| Crystal | Functional | Energy relative to the starting structure [eV] |
|---|---|---|
| Si: silicon with 1 C, 1 O, 1 Si and 1 H added, structure 3dd2df | PBEsol | -3.38 |
| HfO2: monoclinic HfO2 with 2 Ti and 2 H added, and 2 Hf removed, structure 987b65 | PBEsol | -1.27 |